First-principles data

amorphous indium gallium zinc oxide with an atomic ratio of In:Ga:Zn = 3:1:2, O atom (bonded to 3 In and 1 Zn; 3.10 Å from the defect) at an O vacancy holding one H (charge +1; as H on metal; the missing O was bonded to 2 In, 1 Ga and 1 Zn; nearest metals In at 2.0 Å, In at 2.2 Å, Ga at 2.3 Å, Zn at 2.9 Å and Ga at 3.3 Å) / HSE06 on r²SCAN geometries (remark: such values missed their lab check; a learned potential made the glass) / quadrupole coupling C_Q of ¹⁷O 2.74 MHz
Mo (110), bare, reaction HfCl4 → HfCl3* + Cl* at a full inhibitor layer of acetic acid (bound by AcOH → C2H3O* + O* + ½ H2; 3.9 per nm²), lateral cell area: 1.54 nm² / r²SCAN+rVV10 (remark: not checked against measurements) / reaction energy (from the separated reactants to the adsorbed products) -2.40 eV
diamond cubic Si in Fd-3m, Y on Si's site, charge 0, spin 1/2, about C1 symmetry, nucleus: Si with 3 Si at 2.30 to 2.34 Å and 1 Y at 2.70 Å, 5.12 Å from the atom with the most spin / r²SCAN on HSE06 geometries (remark: sensitive to the k-mesh) / net spin on the atom (in its Voronoi cell) 0.088 electrons
platinum in Fm-3m, no. 225, shear plane (001), shear direction [110], remaining stresses zero / r²SCAN (remark: a lower, probably false magnetic state was set aside; past the first instability in r2SCAN) / shortest Pt-Pt distance (among the unstrained crystal's neighbours, at the highest stress) 2.71 Å / longest Pt-Pt distance (among the unstrained crystal's neighbours, at the highest stress) 2.98 Å
YNi2Ge2 in I4/mmm, no. 139, after r2SCAN structural relaxation / PBEsol + Boltzmann transport with a constant relaxation time (remark: the same calculation in r2SCAN missed its lab check on Hall coefficients for a constant mean free path) / ordinary weak-field Hall coefficient at 295 K (negative if electron-like) (field along a) 2.04 ×10⁻¹⁰ m³/C / ordinary weak-field Hall coefficient at 295 K (negative if electron-like) (field along c) -1.13 ×10⁻¹⁰ m³/C / ordinary weak-field Hall coefficient at 295 K (negative if electron-like) (averaged over directions) 0.979 ×10⁻¹⁰ m³/C
metal–ferroelectric–metal stack (P4mm KNbO3 (001) film, IrAl (001) electrodes with Ir termination, short-circuited), 17 cation-containing layers, NbO2 facing the electrodes, IrAl of CsCl type strained into registry with the film, atomically abrupt, monodomain / r²SCAN+rVV10 (remark: not checked against measurements) / mean out-of-plane polar cation-anion offset in the bulk 0.14 Å
NH2/NH-terminated amorphous Si3N4 (4.3 NH2/nm², 4.3 NH/nm²), reaction [C2H3O2]* + Mo(cht)(CO)3 → [C2H3O2]Mo(cht)(CO)2* + CO (Mo(cht)(CO)3 = tricarbonyl(cycloheptatriene)molybdenum) at a full inhibitor layer of acetic acid (bound by AcOH + NH2* → C2H3O2* + NH3; 4.3 per nm²), less one molecule per cell,, surface cell area 1.16 nm², p = 10 Pa / transition-state theory on ωB97M-V//r²SCAN+rVV10 (remark: not checked against measurements; an unconfirmed saddle; its edge-sharing tetrahedra may be unusually reactive; one patch of a glass that a learned potential made; the separated products may be too high; the slab has a lower form; with estimated vibrations) / log10 of the net rate per site in s⁻¹, ignoring competing reactions (150 °C) -8.4 / log10 of the net rate per site in s⁻¹, ignoring competing reactions (250 °C) -7.1 / log10 of the net rate per site in s⁻¹, ignoring competing reactions (350 °C) -6.1
gas-phase ion-pair formation e⁻ + HfF4(OMe2) → HfF4⁻ + Me2O⁺ + e⁻ / B2GP-PLYP-D3(BJ)//ωB97X-D3(BJ) (remark: not checked against measurements) / thermochemical threshold energy at 0 K 10.40 eV
titanium in P63/mmc, no. 194, slip by 1/3[1-100] on the (0001) plane, in-plane biaxial strain of +2% (positive = tensile) / r²SCAN (remark: not checked against measurements; this method probably overstates the magnetism) / unstable stacking fault energy (relaxed only along the normal) 476 mJ/m² / fraction of the slip at the energy's maximum (relaxed only along the normal) 0.73 / greatest restoring stress (relaxed only along the normal) 7.00 GPa / fault energy after the whole slip (relaxed only along the normal) 364 mJ/m²
cubic rocksalt (B1) Al0.83Sc0.17N with 2.08% lutetium substitution on the cation sublattice, no applied stress, one SQS realization with cell contents Al39Sc8LuN48 / HSE06 on r²SCAN+rVV10 geometries (remark: not checked against measurements) / highest filled level relative to the wurtzite phase's (aligned at the anions) 1.25 eV / lowest empty level relative to the wurtzite phase's (aligned at the anions) -0.68 eV
gallium nitride in P63mc, no. 186, growth-type intrinsic stacking fault (I1) on (0001), 3% out-of-plane tensile strain, with work against the resulting constant stress counted in the energy / LDA on r²SCAN geometries (remark: not checked against measurements) / fault energy 16.4 mJ/m²
gaseous GeBr2, name: dibromogermylene / CCSD(T)//ωB97X-D3(BJ) (remark: not checked against measurements) / adiabatic ionization energy 9.66 eV / vertical electron affinity 1.39 eV / adiabatic electron affinity 1.64 eV / anion vertical detachment energy 1.82 eV
distorted form of the adsorbate-free c-TaN(100) surface, surface N atom (bonded to 3 Ta, and to Si of the adsorbate; 0.8 Å above the adsorbate-free surface's top heavy atom) beside reacted SiH3(NiPr2) (split into C6H16NSi (on N and Ta) and H (on Ta)), surface coverage 0.65 nm⁻² / PBEsol ΔSCF on r²SCAN+rVV10 geometries (remark: its lab check passed, but had no case like this; the thin slab distorts; the surface is metastable, as it has a lower form; the slab is probably too thin, so it may be 0.4 eV off; other products may be lower) / core-level N 1s binding energy (from the Fermi level, calibrated to one measured line) 396.95 eV / core-level N 1s binding-energy shift (relative to the substrate's own line) -1.69 eV
α-alumina, V_Al-C_Al associate, charge +3, spin 5/2, about C1 symmetry, nucleus: Al with 6 O at 1.91 to 1.93 Å, part of the defect, 3.69 Å from the atom with the most spin / r²SCAN on HSE06 geometries (remark: the isotropic part lacks core polarization) / isotropic ²⁷Al hyperfine coupling a -0.50 MHz / axial ²⁷Al hyperfine coupling b (A∥ = a + 2b) 0.18 MHz
the Os2Al3-type Ru2Al3(110) / 8 F atoms per nm² / Os2Al3-type Ru2Al3(110) junction, listed from the bottom up, close-packed rows parallel / LDA + Landauer transport (remark: the same calculation in r2SCAN missed its lab check on sharp joins of pure metals; an idealized interface; its magnetic state is unsure; a lower structure may exist) / specific resistance 4.05 fΩ m² / mean electron reflection probability 67.8 % / Landauer conductance per area 0.1675 ×10¹⁵ S/m²
aqueous [TiF5(H2O)]²⁻, octahedral, doublet / ωB97M-V/SMD//B3LYP-D4 with no outer waters / HOMO energy -6.617 eV / LUMO energy (may be a diffuse state) 0.879 eV / continuum solvation energy -946.9 kJ/mol / dipole moment (about the center of mass) 9.33 D
an O vacancy holding one H in amorphous InGaZnO4 of low density (5.53 g/cm³) / HISS (remark: a learned potential made the glass; not checked against measurements; leaves out levels buried in the valence band; some of its traps are shallow in r2SCAN, and may ionise in a larger cell) / standard deviation over sites of the filled Kohn-Sham defect level (charge -1) 0.48 eV
hydroxylated m-ZrO2(-111) at a bridging OH coverage of 4.5 nm⁻², C atom (in C9H24N3Zr; bonded to 3 H and N; one of 3 alike) of the adsorbed product of the step O-H* + Zr(NEtMe)4 → O-Zr(NEtMe)3* + HNEtMe, surface coverage 0.75 nm⁻² / r²SCAN+rVV10 (remark: the product may have lower forms) / shortest bond length C-H 1.09 Å / longest bond length C-H 1.10 Å / bond length C-N 1.47 Å / height above the adsorbate-free surface's top heavy atom 1.4 Å
CH3CH(CH3)NCHCH3(a) → CH3CH(CH3)NCCH3(a) + H(a) on the Si-terminated (111) face of CoSi2 / r²SCAN+rVV10//rev-vdW-DF2 (remark: not checked against measurements) / reaction energy (each species adsorbed separately) -0.58 eV
gas-phase reaction SiCl3(NiPr2) → SiCl3 + NiPr2 / a collision-limit estimate on r²SCAN-D4//PBE0-D3(BJ) (remark: not checked against measurements) / log10 of an upper bound on the high-pressure rate constant in s⁻¹ (200 °C) -19.1 / log10 of an upper bound on the high-pressure rate constant in s⁻¹ (300 °C) -12.2 / log10 of an upper bound on the high-pressure rate constant in s⁻¹ (400 °C) -7.4
polar Pca2₁ HfO2 with cation-site fractions of 6.25% Lu and 6.25% Ta, zero pressure, single Hf28Lu2Ta2O64 SQS realization, lowest switching path found with all atoms free to move independently, 32 f.u. / HSE06 on r²SCAN+rVV10 geometries / calculated band gap (at the transition state) 5.33 eV
the gas-phase insertion SiH2Cl2 + SiCl2 → SiH2ClSiCl3 / ωB97M-V//ωB97X-D3(BJ) / reaction enthalpy at 298 K -123.4 kJ/mol / Gibbs energy of reaction at 100 °C and 1 bar -61.7 kJ/mol / Gibbs energy of reaction at 200 °C and 1 bar -44.4 kJ/mol / Gibbs energy of reaction at 300 °C and 1 bar -27.3 kJ/mol / Gibbs energy of reaction at 400 °C and 1 bar -10.1 kJ/mol
amorphous InZnO_x (In/Zn = 1/1), Zn atom (bonded to 4 O; 3.69 Å from the defect) at an O vacancy holding one H (charge -1; as H on metal; the missing O was bonded to 2 In and 1 Zn; nearest metals In at 1.6 Å, In at 1.8 Å, Zn at 2.3 Å, In at 3.2 Å and In at 3.3 Å) / HSE06 on r²SCAN geometries (remark: such values missed their lab check; a learned potential made the glass; the structure isn't a minimum in HSE06; it may ionize in a larger cell; metals trap two of the electrons, and in HSE06 such forms are almost never as stable as charge +1) / quadrupole coupling C_Q of ⁶⁷Zn -21.0 MHz
hydroxylated α-cristobalite SiO2(101) (single silanols, 4.9 OH/nm²), band of the skeletal bend at CH bonded to two C and Hf (the lower in wavenumber of 2 such; 2 modes per cell) at the reacting site before the step O-Hf(C5H5)(NMe2)2* → O-HfH(C5H5)(NMe2)* + MeN=CH2 (earlier: HfCp(NMe2)3 binds at O-H and loses NMe2 as HNMe2), lateral cell size 1.6 nm² / r²SCAN+rVV10 / share of the named motion in the band 78 %